DFT results

When H substituting for N (site 2 of 2) in Al8C3N4 (space group R-3m) (1 in 12) is calculated with PET-MAD-S 1.6 (machine-learned potential), the energy of substitution is 5.51 eV.

When the (100) surface of WP2 (space group Cmc21) (7.9 Å film) is calculated with DFT-r2SCAN, the surface energy is 2.59 J m-2.

We ran BEEF-vdW on TaPd5 (space group P2/m, no. 10) and found that its electronic DOS in a window of about ±0.4 eV centered on the Fermi energy is 0.528 states/eV per atom.

When Ca substituting for La (7-fold site) in La3BiO7 (space group Cmcm) (1 in 12) is calculated with SevenNet-l3i5 (machine-learned potential), the energy of substitution is 2.88 eV.

We ran DFT-HSE06 on a neutral Nb-on-Ta antisite (site 3 of 3) in TiTa3Nb2C3 (space group P3m1) (36-atom cell, from the pure elements) (remark: doubtful: it includes the strain energy of another functional's geometry) and found that its E_form is 0.13 eV.

We ran DFT-r2SCAN on an AlSnS2(11-20) slab (space group R-3m, no. 166) (5.2 Å film) and found that its mean distance to the closest neighbouring atom is 2.397 angstrom, its film thickness t from the outermost nuclear positions is 3.817 angstrom and its minimum nearest-neighbour distance is 2.236 angstrom.

When a (10-10) thin film of Y3RhGa3Sn2 (about 12 Å thick (on the ordered crystal's own axes), with Si for the outermost Sn) is calculated with optB86b-vdW, the vacuum work function is 3.32 eV.

We ran DFT-HSE06 on a SrLaAgSTe2(010) slab (space group Cmcm, no. 63) (14.4 Å film) and found that its surface energy is 0.49 J m-2.

When the neutral Co(i) defect in CoPdO3 (space group R-3, no. 148) (40-atom cell) is calculated with DFT-HSE06, the electronic DOS in a window of about ±0.4 eV centered on the Fermi energy is 0.394 states/eV per atom.

When Co substituting for Ni (next to 4 Fe, 4 Mn and 4 Ni) in Mn2Fe3Ni3 (space group P4mm) (1 in 12) is calculated with DFT-PBEsol (remark: doubtful), the a is 3.478 angstrom, the lattice constant c is 6.988 angstrom, the average nearest-neighbor distance at the 12-coordinate dopant site is 2.462 angstrom and the atomic volume change ΔΩ/Ω0 is -0.316 %.

When the (010) surface of CaZr5N6 (space group C2/m) (14.6 Å film) is calculated with DFT-r2SCAN, the vacuum work function is 2.65 eV.

We ran DFT-PBEsol on Al2Si2S3O3 (space group P1, no. 1) and found that its static k value is 10.8.

We ran r2SCAN+rVV10 on Zr3Ti5PN7 (space group P1, no. 1) (close pair) (remark: doubtful: the reference from which the result counts may be unsound) and found that its pair association energy (negative favors association) is -0.552 eV.

When the (101) surface of YAuBi2 (space group P4/nmm) (8.3 Å film) is calculated with HSEsol, the computed electronic band gap is 0.00 eV.

When W substituting for Nb (next to 8 Mn and 6 Nb) in Nb3Mn2Ru (space group P4/mmm) (1 in 12) is calculated with DFT-r2SCAN, the energy of substitution is 0.78 eV.

We ran DFT-PBEsol on Y2SSe2 (space group C2/m, no. 12) and found that its ΔHf is -1.98 eV/atom.